Relaxed structures from a DFT study of Si substituting for Ni at the coincidence interface of NiAl(110) with N-terminated wurtzite AlN(000-1)

They can include metastable forms and reference structures, such as a clean host or a free molecule. Learned potentials proposed many of the starting structures, and made any amorphous part.

A periodic cell (Al98N44Ni53Si), relaxed in r2SCAN with the first 38 atoms held:
196
Lattice="0 8.0993 0 -11.4542 0 0 0.2327 -0.3445 24.4566" pbc="T T T"
N -10.831 3.317 20.547
N -6.683 7.758 20.545
N -9.78 0.406 20.621
N -1.451 1.138 20.65
N -4.585 1.871 20.622
N -7.696 2.583 20.568
N -2.509 4.079 20.589
N -5.62 4.825 20.615
N -8.712 5.543 20.612
N -0.382 6.274 20.596
N -3.549 7.023 20.559
Al -2.155 5.847 21.09
Al -3.206 0.655 21.216
Al -6.334 1.389 21.159
Al -9.443 2.183 21.192
Al -1.115 2.923 21.241
Al -10.458 5.036 21.162
Al -5.301 6.611 21.161
Al -0.059 -0.08 21.291
Al -4.247 3.633 21.283
Al -7.349 4.309 21.256
Al -8.4 7.311 21.261
Ni -6.362 7.704 23.45
Ni -9.267 3.592 23.529
Ni -3.523 7.71 23.565
Al -10.706 1.596 23.739
Al -7.821 1.606 23.709
Al -4.938 1.633 23.685
Al -2.098 1.623 23.724
Ni -6.432 3.643 23.675
Ni -0.684 3.629 23.657
Ni -3.584 3.658 23.727
Al -7.819 5.661 23.746
Ni -9.199 7.661 23.707
Ni -0.631 7.693 23.741
Al -10.674 5.668 23.791
Al -4.978 5.652 23.759
Al -2.094 5.662 23.805
Al -10.904 3.973 1.221
Al -8.069 3.973 1.231
Al -8.018 8.028 1.218
Al -5.207 8.042 1.177
Al -2.357 8.037 1.228
Ni -9.471 1.928 1.261
Ni -0.91 1.95 1.293
Ni -6.617 1.974 1.26
Ni -3.782 1.98 1.293
Al -5.212 3.986 1.27
Al -2.335 3.987 1.253
Ni -9.453 6.004 1.321
Ni -6.63 5.991 1.329
Ni -3.796 6.015 1.296
Ni -0.887 6.008 1.3
Al -10.903 8.026 1.262
Ni -6.61 8.035 3.236
Ni -3.769 8.032 3.243
Al -10.927 1.958 3.269
Al -8.052 1.959 3.27
Al -5.183 1.96 3.277
Al -2.34 1.958 3.285
Ni -9.492 3.981 3.26
Ni -6.62 3.982 3.332
Ni -3.759 3.984 3.315
Ni -0.905 3.977 3.266
Al -10.92 6.003 3.309
Al -8.052 6.003 3.328
Al -5.192 6.006 3.323
Al -2.333 6.007 3.302
Ni -9.478 8.033 3.278
Ni -0.914 8.03 3.267
Al -10.94 -0.066 5.282
Al -5.157 -0.074 5.273
Al -2.347 -0.066 5.311
Ni -9.518 1.95 5.251
Ni -6.588 1.958 5.25
Ni -3.741 1.973 5.312
Ni -0.926 1.951 5.283
Al -10.948 3.987 5.3
Al -8.075 3.989 5.302
Al -2.298 3.988 5.341
Ni -3.735 5.991 5.335
Ni -0.907 6.03 5.335
Al -8.048 8.022 5.27
Al -5.187 3.987 5.352
Ni -9.516 6.018 5.355
Ni -6.61 5.983 5.367
Ni -6.568 -0.063 7.204
Al -8.04 1.96 7.182
Ni -9.526 -0.083 7.267
Ni -0.9 -0.051 7.308
Al -10.968 1.98 7.288
Al -5.195 1.977 7.315
Ni -9.522 3.964 7.272
Ni -3.7 3.994 7.346
Ni -3.765 -0.054 7.371
Al -2.338 1.957 7.385
Ni -6.695 4.014 7.39
Ni -0.894 3.975 7.438
Al -10.929 5.965 7.396
Al -8.06 6.02 7.37
Al -5.191 6.017 7.383
Al -2.306 6.012 7.397
Al -8.003 0.046 9.138
Ni -9.452 1.89 9.075
Ni -6.73 2.09 9.227
Al -5.176 4.037 9.222
Al -5.283 -0.095 9.329
Al -2.226 -0.072 9.346
Al -10.85 -0.059 9.351
Ni -3.9 1.94 9.44
Ni -0.83 1.904 9.397
Ni -10.811 3.898 9.417
Al -2.362 3.936 9.442
Al -8.329 3.963 9.394
Ni -9.498 6.112 9.407
Ni -0.811 5.942 9.481
Ni -3.702 6.036 9.466
Ni -6.833 5.945 9.678
Ni -3.668 -0.04 11.171
Al -10.33 2.162 11.194
Ni -0.692 0.004 11.283
Al -5.676 1.726 11.277
Ni -0.893 3.565 11.284
Si -6.74 4.209 11.32
Al -10.745 5.368 11.28
Al -8.301 6.853 11.275
Ni -4.277 3.809 11.355
Al -2.227 5.942 11.401
Al -5.144 6.22 11.374
Al -2.505 1.93 11.476
N -9.531 2.165 12.986
N -3.177 0.769 13.119
N -6.267 1.433 13.081
N -7.321 4.35 13.069
N -8.376 7.285 13.079
N -0.105 -0.035 13.192
N -1.185 2.919 13.195
N -10.492 5.171 13.164
N -5.289 6.564 13.238
N -4.214 3.651 13.336
N -2.167 5.878 13.284
Al -9.816 0.4 13.639
Al -7.74 2.573 13.593
Al -10.872 3.384 13.689
Al -8.736 5.538 13.73
Al -3.532 7.094 13.744
Al -6.638 7.787 13.694
Al -1.412 1.141 13.792
Al -4.556 1.909 13.803
Al -2.5 4.123 13.803
Al -5.582 4.804 13.808
Al -0.423 6.346 13.786
N -7.712 2.602 15.528
N -9.77 0.39 15.561
N -10.819 3.343 15.597
N -8.724 5.537 15.603
N -6.671 7.773 15.596
N -1.452 1.138 15.667
N -4.577 1.86 15.675
N -2.485 4.09 15.701
N -5.632 4.812 15.678
N -0.397 6.291 15.674
N -3.538 7.051 15.652
Al -0.056 -0.045 16.222
Al -6.337 1.425 16.195
Al -9.443 2.143 16.168
Al -1.11 2.9 16.231
Al -4.237 3.631 16.238
Al -7.369 4.342 16.213
Al -10.476 5.094 16.212
Al -2.154 5.853 16.236
Al -5.291 6.585 16.207
Al -8.408 7.309 16.188
Al -3.193 0.693 16.259
N -0.068 -0.021 18.12
N -3.198 0.721 18.144
N -6.334 1.446 18.09
N -9.444 2.165 18.07
N -1.117 2.911 18.118
N -4.253 3.653 18.128
N -7.373 4.375 18.104
N -10.473 5.116 18.107
N -2.156 5.87 18.135
N -5.297 6.6 18.101
N -8.422 7.326 18.084
Al -9.783 0.42 18.714
Al -1.446 1.162 18.739
Al -4.588 1.902 18.713
Al -7.711 2.621 18.68
Al -10.824 3.352 18.668
Al -2.503 4.097 18.695
Al -5.627 4.838 18.708
Al -8.731 5.572 18.708
Al -0.394 6.315 18.692
Al -3.55 7.056 18.675
Al -6.68 7.784 18.661

A periodic cell (Al98N44Ni53Si), relaxed in r2SCAN with the first 38 atoms held:
196
Lattice="0 8.0993 0 -11.4542 0 0 0.2327 -0.3445 24.4566" pbc="T T T"
N -10.831 3.317 20.547
N -6.683 7.758 20.545
N -9.78 0.406 20.621
N -1.451 1.138 20.65
N -4.585 1.871 20.622
N -7.696 2.583 20.568
N -2.509 4.079 20.589
N -5.62 4.825 20.615
N -8.712 5.543 20.612
N -0.382 6.274 20.596
N -3.549 7.023 20.559
Al -2.155 5.847 21.09
Al -3.206 0.655 21.216
Al -6.334 1.389 21.159
Al -9.443 2.183 21.192
Al -1.115 2.923 21.241
Al -10.458 5.036 21.162
Al -5.301 6.611 21.161
Al -0.059 -0.08 21.291
Al -4.247 3.633 21.283
Al -7.349 4.309 21.256
Al -8.4 7.311 21.261
Ni -6.362 7.704 23.45
Ni -9.267 3.592 23.529
Ni -3.523 7.71 23.565
Al -10.706 1.596 23.739
Al -7.821 1.606 23.709
Al -4.938 1.633 23.685
Al -2.098 1.623 23.724
Ni -6.432 3.643 23.675
Ni -0.684 3.629 23.657
Ni -3.584 3.658 23.727
Al -7.819 5.661 23.746
Ni -9.199 7.661 23.707
Ni -0.631 7.693 23.741
Al -10.674 5.668 23.791
Al -4.978 5.652 23.759
Al -2.094 5.662 23.805
Al -10.906 3.983 1.22
Al -8.065 3.984 1.226
Al -8.013 8.042 1.22
Al -2.353 8.049 1.229
Al -5.203 8.054 1.179
Ni -9.468 1.943 1.263
Ni -6.607 1.989 1.268
Ni -3.774 1.988 1.298
Ni -0.912 1.96 1.294
Al -5.199 3.998 1.271
Al -2.332 3.997 1.259
Ni -9.452 6.015 1.323
Ni -6.626 6.002 1.326
Ni -3.788 6.029 1.289
Ni -0.884 6.021 1.297
Al -10.897 8.039 1.263
Ni -6.597 -0.037 3.247
Ni -3.761 -0.044 3.24
Ni -9.489 4.003 3.249
Ni -9.472 -0.038 3.287
Ni -0.906 -0.041 3.264
Al -10.926 1.984 3.269
Al -8.037 1.983 3.269
Al -5.164 1.989 3.29
Al -2.338 1.989 3.301
Ni -6.607 4.014 3.307
Ni -3.743 4.021 3.342
Ni -0.9 4.003 3.274
Al -10.916 6.03 3.307
Al -8.049 6.035 3.319
Al -5.179 6.036 3.311
Al -2.318 6.033 3.3
Ni -9.506 1.984 5.235
Ni -6.57 2.006 5.25
Al -10.929 -0.026 5.292
Al -8.024 -0.037 5.286
Al -5.168 -0.027 5.289
Al -2.314 -0.024 5.291
Ni -0.914 2.002 5.295
Al -10.929 4.027 5.306
Al -8.077 4.025 5.269
Al -5.156 4.025 5.348
Ni -6.601 6.024 5.325
Ni -3.72 6.046 5.32
Ni -9.511 6.06 5.346
Ni -0.888 6.062 5.339
Ni -3.726 2.006 5.371
Al -2.301 4.028 5.377
Al -8.031 1.995 7.162
Ni -9.504 -0.028 7.281
Ni -6.564 -0.021 7.315
Ni -3.709 -0.015 7.281
Ni -0.883 0.009 7.325
Al -10.933 2.034 7.276
Ni -9.472 4.024 7.29
Ni -6.686 4.047 7.268
Al -8.051 6.078 7.327
Al -5.171 6.085 7.334
Al -5.159 2.029 7.368
Al -2.322 2.016 7.431
Ni -0.866 4.025 7.432
Al -10.902 6.015 7.411
Al -2.282 6.061 7.383
Ni -3.728 4.053 7.467
Ni -9.417 1.997 9.071
Ni -6.774 2.161 9.192
Al -5.362 4.159 9.23
Al -10.818 -0.007 9.342
Al -8.02 0.12 9.268
Al -5.166 0.07 9.32
Al -2.221 0.012 9.354
Ni -0.72 1.973 9.412
Ni -10.764 4.004 9.418
Al -2.305 4.002 9.431
Al -8.236 4.078 9.432
Ni -9.42 6.186 9.415
Ni -6.677 6.185 9.395
Ni -3.724 6.17 9.362
Ni -0.826 5.996 9.48
Ni -4.014 2.212 9.85
Ni -3.65 0.022 11.208
Al -10.288 2.227 11.177
Ni -6.643 4.312 11.238
Ni -0.641 -0.101 11.284
Al -6.005 1.715 11.282
Ni -0.849 3.715 11.262
Al -10.722 5.52 11.282
Al -5.198 6.275 11.34
Al -8.051 6.478 11.305
Al -2.191 1.843 11.443
Al -2.258 6.015 11.392
Si -4.264 3.834 11.472
N -9.553 2.149 12.971
N -8.369 7.229 13.04
N -6.314 1.424 13.11
N -1.218 2.87 13.126
N -0.11 -0.06 13.2
N -3.176 0.731 13.15
N -7.379 4.367 13.166
N -10.523 5.157 13.163
N -5.289 6.57 13.235
N -4.218 3.621 13.254
N -2.191 5.852 13.285
Al -9.8 0.362 13.596
Al -7.77 2.615 13.595
Al -10.888 3.363 13.671
Al -6.67 7.761 13.703
Al -1.425 1.098 13.816
Al -4.571 1.847 13.776
Al -2.486 4.099 13.809
Al -5.672 4.812 13.774
Al -8.754 5.512 13.762
Al -0.442 6.324 13.791
Al -3.547 7.072 13.76
N -9.778 0.373 15.541
N -7.732 2.582 15.545
N -4.589 1.856 15.649
N -10.843 3.328 15.582
N -8.753 5.532 15.636
N -6.682 7.754 15.603
N -1.459 1.125 15.678
N -2.501 4.067 15.686
N -5.627 4.793 15.658
N -0.417 6.274 15.679
N -3.548 7.035 15.666
Al -0.057 -0.062 16.219
Al -6.354 1.414 16.188
Al -9.458 2.125 16.16
Al -1.12 2.883 16.239
Al -4.255 3.616 16.244
Al -7.38 4.329 16.197
Al -10.494 5.079 16.218
Al -2.169 5.838 16.24
Al -5.302 6.565 16.207
Al -8.424 7.3 16.195
Al -3.208 0.682 16.256
N -0.074 -0.03 18.119
N -3.207 0.715 18.141
N -6.336 1.439 18.087
N -9.456 2.157 18.067
N -1.125 2.905 18.12
N -4.259 3.644 18.128
N -7.375 4.368 18.098
N -10.484 5.106 18.111
N -2.164 5.858 18.135
N -5.305 6.589 18.101
N -8.43 7.323 18.091
Al -9.789 0.415 18.717
Al -1.453 1.153 18.738
Al -4.595 1.894 18.715
Al -7.717 2.616 18.673
Al -10.83 3.344 18.671
Al -2.51 4.089 18.7
Al -5.636 4.831 18.709
Al -8.736 5.565 18.703
Al -0.401 6.307 18.692
Al -3.558 7.048 18.673
Al -6.686 7.778 18.66

A slab (Al98N44Ni53Si, net moment 6.8 μB), relaxed in r2SCAN with the first 38 atoms held:
196
Lattice="0 8.0993 0 -11.4542 0 0 0 0 35.66" pbc="T T F"
N -9.78 0.406 13.835
N -4.585 1.871 13.835
N -7.696 2.583 13.781
N -10.831 3.317 13.76
N -2.509 4.079 13.802
N -5.62 4.825 13.829
N -8.712 5.543 13.826
N -0.382 6.274 13.809
N -3.549 7.023 13.772
N -6.683 7.758 13.758
N -1.451 1.138 13.863
Al -2.155 5.847 14.304
Al -3.206 0.655 14.429
Al -6.334 1.389 14.372
Al -9.443 2.183 14.405
Al -10.458 5.036 14.375
Al -5.301 6.611 14.374
Al -1.115 2.923 14.454
Al -4.247 3.633 14.496
Al -7.349 4.309 14.469
Al -8.4 7.311 14.474
Al -0.059 8.02 14.504
Ni -9.267 3.592 16.743
Ni -6.362 7.704 16.664
Ni -3.523 7.71 16.779
Al -7.821 1.606 16.923
Al -4.938 1.633 16.898
Al -2.098 1.623 16.938
Ni -6.432 3.643 16.889
Ni -0.684 3.629 16.87
Ni -3.584 3.658 16.941
Ni -9.199 7.661 16.92
Al -10.706 1.596 16.952
Al -10.674 5.668 17.004
Al -7.819 5.661 16.959
Al -4.978 5.652 16.973
Al -2.094 5.662 17.019
Ni -0.631 7.693 16.954
N -6.326 1.444 6.546
N -4.243 3.665 6.541
N -10.491 5.133 6.516
N -0.078 8.073 6.501
N -3.202 0.723 6.624
N -9.449 2.194 6.629
N -1.124 2.918 6.631
N -7.367 4.394 6.619
N -2.156 5.873 6.639
N -5.283 6.606 6.552
N -8.406 7.347 6.626
Al -9.849 0.407 6.948
Al -1.403 1.105 6.947
Al -4.621 1.936 6.921
Al -5.57 4.859 6.919
Al -0.35 6.331 6.905
Al -6.606 7.796 6.928
Al -7.655 2.588 6.962
Al -10.818 3.434 6.965
Al -2.547 4.087 6.974
Al -8.801 5.559 6.953
Al -3.588 7.039 6.976
N -9.772 0.4 8.892
N -1.465 1.147 8.892
N -4.56 1.859 8.894
N -7.714 2.622 8.901
N -10.828 3.327 8.91
N -2.482 4.087 8.912
N -5.63 4.804 8.892
N -8.729 5.556 8.896
N -0.418 6.29 8.902
N -3.518 7.028 8.92
N -6.675 7.759 8.903
Al -3.197 0.696 9.441
Al -6.317 1.422 9.38
Al -9.447 2.153 9.433
Al -1.122 2.892 9.439
Al -4.247 3.627 9.395
Al -7.361 4.376 9.435
Al -10.489 5.109 9.389
Al -2.142 5.844 9.442
Al -5.292 6.57 9.38
Al -8.406 7.315 9.431
Al -0.08 8.052 9.394
N -6.322 1.446 11.326
N -9.449 2.172 11.346
N -4.25 3.654 11.337
N -10.48 5.123 11.338
N -5.29 6.594 11.326
N -8.425 7.333 11.349
N -0.082 8.081 11.344
N -3.198 0.718 11.365
N -1.13 2.911 11.353
N -7.366 4.388 11.355
N -2.156 5.861 11.37
Al -6.671 7.782 11.837
Al -9.792 0.42 11.904
Al -1.453 1.158 11.92
Al -4.584 1.901 11.886
Al -7.701 2.623 11.862
Al -10.831 3.36 11.855
Al -2.51 4.093 11.883
Al -5.62 4.839 11.889
Al -8.735 5.574 11.894
Al -0.396 6.315 11.871
Al -3.549 7.052 11.851
Ni -9.242 1.585 18.95
Al -10.671 3.626 18.887
Al -7.84 3.625 18.887
Al -4.978 3.637 18.93
Al -2.099 3.638 18.923
Al -10.668 7.684 18.945
Al -7.792 7.687 18.9
Al -4.976 7.698 18.856
Al -2.12 7.695 18.912
Ni -6.391 1.626 18.951
Ni -3.546 1.63 18.985
Ni -0.669 1.606 18.981
Ni -6.402 5.648 18.999
Ni -9.224 5.66 18.986
Ni -3.56 5.671 18.972
Ni -0.652 5.665 18.97
Ni -9.252 3.638 20.912
Ni -0.658 3.635 20.92
Ni -6.387 7.688 20.936
Ni -3.542 7.693 20.937
Al -10.679 1.609 20.979
Al -7.835 1.605 20.971
Al -4.967 1.611 20.971
Al -2.091 1.613 20.987
Ni -6.402 3.632 20.959
Ni -3.533 3.639 20.97
Al -10.683 5.661 20.976
Al -7.824 5.662 20.99
Al -4.966 5.666 20.982
Al -2.097 5.665 20.974
Ni -9.245 7.678 20.997
Ni -0.668 7.689 20.966
Ni -9.275 1.59 23.031
Ni -6.399 1.62 22.97
Ni -3.529 1.617 22.991
Ni -0.64 1.603 23.032
Al -10.693 3.634 22.952
Al -7.834 3.63 22.95
Al -4.971 3.636 22.986
Al -2.078 3.637 22.978
Ni -9.266 5.675 23.018
Ni -6.391 5.651 22.999
Ni -3.534 5.66 22.987
Ni -0.658 5.676 22.994
Al -10.685 7.687 23.008
Al -7.81 7.689 23.003
Al -4.976 7.688 22.994
Al -2.101 7.69 22.995
Ni -9.238 3.666 24.896
Al -7.841 1.601 25.018
Al -4.973 1.607 24.99
Al -2.091 1.603 25.003
Ni -6.45 3.625 25.011
Ni -3.534 3.636 24.982
Ni -0.647 3.632 24.989
Al -7.814 5.669 25.003
Al -4.987 5.661 25.019
Al -2.097 5.672 24.981
Ni -9.252 7.675 25.044
Ni -3.567 7.682 25.021
Ni -0.611 7.713 25.03
Al -10.68 5.626 25.062
Ni -6.423 7.695 25.078
Al -10.626 1.677 25.171
Al -2.095 3.625 26.95
Ni -6.375 1.622 26.997
Ni -3.546 1.574 27
Al -8.032 3.548 26.998
Al -4.954 3.635 26.969
Ni -10.599 3.684 26.979
Ni -6.468 5.609 27.048
Ni -3.531 5.657 26.991
Ni -0.708 5.664 26.987
Ni -9.165 5.77 27.016
Al -2.111 7.668 26.98
Ni -0.701 1.585 27.071
Al -5.02 7.646 27.119
Al -10.674 7.671 27.084
Al -7.827 7.766 27.159
Al -10.335 1.989 28.616
Ni -0.803 3.554 28.845
Si -7.794 1.789 28.874
Ni -6.304 3.554 28.89
Ni -3.514 3.588 28.899
Al -10.683 5.404 28.912
Ni -3.481 7.631 28.929
Ni -0.769 7.628 28.874
Al -4.925 1.549 29.095
Al -7.94 5.3 29.053
Al -4.937 5.605 29.066
Al -2.087 5.608 29.149
Al -2.12 1.551 29.167

A slab (Al98N44Ni53Si, net moment 6.8 μB), relaxed in r2SCAN with the first 38 atoms held:
196
Lattice="0 8.0993 0 -11.4542 0 0 0 0 35.66" pbc="T T F"
N -9.78 0.406 13.835
N -4.585 1.871 13.835
N -7.696 2.583 13.781
N -10.831 3.317 13.76
N -2.509 4.079 13.802
N -5.62 4.825 13.829
N -8.712 5.543 13.826
N -0.382 6.274 13.809
N -3.549 7.023 13.772
N -6.683 7.758 13.758
N -1.451 1.138 13.863
Al -2.155 5.847 14.304
Al -3.206 0.655 14.429
Al -6.334 1.389 14.372
Al -9.443 2.183 14.405
Al -10.458 5.036 14.375
Al -5.301 6.611 14.374
Al -1.115 2.923 14.454
Al -4.247 3.633 14.496
Al -7.349 4.309 14.469
Al -8.4 7.311 14.474
Al -0.059 8.02 14.504
Ni -9.267 3.592 16.743
Ni -6.362 7.704 16.664
Ni -3.523 7.71 16.779
Al -7.821 1.606 16.923
Al -4.938 1.633 16.898
Al -2.098 1.623 16.938
Ni -6.432 3.643 16.889
Ni -0.684 3.629 16.87
Ni -3.584 3.658 16.941
Ni -9.199 7.661 16.92
Al -10.706 1.596 16.952
Al -10.674 5.668 17.004
Al -7.819 5.661 16.959
Al -4.978 5.652 16.973
Al -2.094 5.662 17.019
Ni -0.631 7.693 16.954
N -6.326 1.444 6.546
N -4.243 3.665 6.54
N -10.491 5.133 6.515
N -0.078 8.073 6.501
N -3.202 0.723 6.624
N -9.449 2.194 6.63
N -1.124 2.918 6.631
N -7.366 4.394 6.619
N -2.156 5.873 6.639
N -5.283 6.605 6.552
N -8.406 7.347 6.626
Al -9.85 0.407 6.948
Al -1.403 1.105 6.947
Al -4.621 1.937 6.921
Al -5.57 4.858 6.919
Al -0.35 6.331 6.904
Al -6.606 7.796 6.928
Al -7.655 2.588 6.962
Al -10.818 3.434 6.965
Al -2.547 4.087 6.973
Al -8.801 5.559 6.952
Al -3.588 7.039 6.977
N -9.772 0.4 8.892
N -1.465 1.147 8.892
N -4.56 1.859 8.894
N -7.714 2.622 8.901
N -10.828 3.327 8.91
N -2.482 4.087 8.911
N -5.63 4.804 8.892
N -8.729 5.556 8.896
N -0.418 6.29 8.902
N -3.518 7.028 8.92
N -6.675 7.759 8.903
Al -3.197 0.696 9.441
Al -6.317 1.422 9.38
Al -9.447 2.153 9.433
Al -1.122 2.893 9.439
Al -4.247 3.627 9.395
Al -7.361 4.376 9.434
Al -10.489 5.109 9.389
Al -2.142 5.844 9.442
Al -5.292 6.57 9.381
Al -8.406 7.315 9.431
Al -0.08 8.052 9.394
N -6.322 1.446 11.326
N -9.449 2.172 11.346
N -4.25 3.654 11.337
N -10.48 5.123 11.338
N -5.29 6.594 11.326
N -8.425 7.333 11.349
N -0.082 8.081 11.344
N -3.198 0.718 11.366
N -1.13 2.911 11.353
N -7.366 4.388 11.355
N -2.156 5.861 11.37
Al -6.671 7.783 11.837
Al -9.792 0.419 11.903
Al -1.453 1.159 11.92
Al -4.584 1.901 11.886
Al -7.701 2.623 11.862
Al -10.831 3.36 11.855
Al -2.51 4.093 11.883
Al -5.62 4.838 11.889
Al -8.735 5.574 11.894
Al -0.396 6.315 11.871
Al -3.549 7.052 11.851
Ni -6.385 1.628 18.948
Al -10.669 3.627 18.895
Al -7.839 3.626 18.893
Al -4.981 3.64 18.932
Al -2.098 3.64 18.925
Al -10.669 7.684 18.939
Al -7.784 7.686 18.89
Al -4.976 7.698 18.855
Al -2.125 7.695 18.91
Ni -9.236 1.584 18.95
Ni -3.553 1.631 18.977
Ni -0.673 1.608 18.977
Ni -6.401 5.648 19.002
Ni -9.219 5.66 18.994
Ni -3.563 5.67 18.974
Ni -0.653 5.665 18.976
Ni -9.244 3.634 20.942
Ni -0.659 3.637 20.937
Ni -6.387 7.689 20.934
Ni -3.551 7.691 20.936
Al -10.677 1.612 20.959
Al -7.816 1.611 20.963
Al -4.97 1.612 20.973
Al -2.107 1.613 20.968
Ni -6.401 3.637 20.97
Ni -3.539 3.641 20.969
Al -10.678 5.659 20.977
Al -7.817 5.662 20.996
Al -4.967 5.666 20.992
Al -2.105 5.665 20.974
Ni -9.231 7.688 20.961
Ni -0.671 7.687 20.952
Ni -9.246 1.603 22.972
Ni -6.396 1.62 22.983
Ni -3.538 1.618 22.987
Ni -0.664 1.606 22.959
Al -10.679 3.637 22.982
Al -7.843 3.633 23.002
Al -4.972 3.636 22.994
Al -2.076 3.639 22.988
Ni -6.396 5.644 23.017
Ni -9.247 5.67 23.003
Ni -3.532 5.653 23.005
Ni -0.665 5.669 22.983
Al -10.68 7.685 22.971
Al -7.807 7.687 23.003
Al -4.972 7.685 23
Al -2.11 7.685 22.987
Al -10.681 1.594 24.96
Al -7.822 1.608 25.009
Al -4.981 1.61 25.02
Al -2.095 1.613 24.963
Ni -6.428 3.64 25.033
Ni -3.532 3.642 24.986
Al -10.678 5.676 24.985
Al -7.826 5.662 25.025
Al -4.979 5.669 25.033
Al -2.081 5.663 25.005
Ni -9.253 7.683 25.038
Ni -3.552 7.683 25.044
Ni -0.636 7.685 25.012
Ni -9.284 3.629 25.094
Ni -0.587 3.642 25.075
Ni -6.402 7.689 25.079
Ni -0.652 1.65 26.924
Ni -9.326 1.638 26.961
Ni -6.412 1.635 27.04
Ni -3.501 1.589 26.97
Al -4.935 3.648 26.978
Al -2.124 3.648 26.974
Ni -9.261 5.621 26.999
Ni -0.573 5.621 27.013
Ni -3.527 5.694 27.007
Al -2.057 7.681 26.982
Al -7.843 3.549 27.135
Si -10.632 3.637 27.092
Ni -6.471 5.663 27.065
Al -10.636 7.681 27.112
Al -7.853 7.728 27.117
Al -5.033 7.691 27.147
Ni -0.687 3.642 28.818
Ni -6.178 3.715 28.912
Ni -3.48 3.657 28.913
Ni -3.428 7.697 28.903
Ni -0.731 7.685 28.919
Al -10.777 1.611 28.962
Al -4.883 1.633 29.035
Al -2.081 1.632 29.127
Al -7.923 5.394 29.058
Al -10.658 5.66 29.106
Al -4.894 5.702 29.102
Al -2.064 5.657 29.14
